First-principles data

compound; symmetry; system; functional; remark; result; experiment
O7Sb2Sc2Sr; R32, no. 155; -; MACE-MPA-0 (machine-learned potential); -; "shear modulus (Hill average) 12.31 GPa; Young's modulus (Hill average) 33.29 GPa; elastic constant C11 80.79 GPa; elastic constant C12 51.18 GPa; elastic constant C13 21.02 GPa; elastic constant C33 35.83 GPa"; -
In3Ga3P4Sb2; P3m1; on the lattice of In3Ga3As4Sb2; PBEsol; -; lowest optical phonon at the zone centre (negative if imaginary) 28.46 cm⁻¹; -
Al5GaN5P; R3, no. 146; -; PBEsol; -; "long-wavelength refractive index (mean over directions) 2.409; birefringence (extraordinary less ordinary index) 0.093"; -
Cd3HgMn2Te6; P3m1, no. 156; -; HSE06; not the ground state; formation energy -0.6 eV/atom; -
As4BeGe2Zn; I-4, no. 82; -0.5% uniaxial strain along [110]; MN12-SX; -; theoretical smallest direct gap 1.209 eV; -
Cs3KLi2P2; Pm, no. 6; +2.25% shear strain between [001] and [010]; PBEsol; doubtful; "mean electronic relative permittivity 6.476; long-wavelength refractive index (mean over directions) 2.545"; -
Be2SnGeP2As2; C2; -; HISS; -; volume 19 Å³/atom; -
Li2O; Fm-3m, no. 225; +4.5% uniaxial strain along [001]; HSE06; -; theoretical band gap 6.5 eV; unstrained Li2O (Fm-3m): band gap 8.0 eV (single crystal)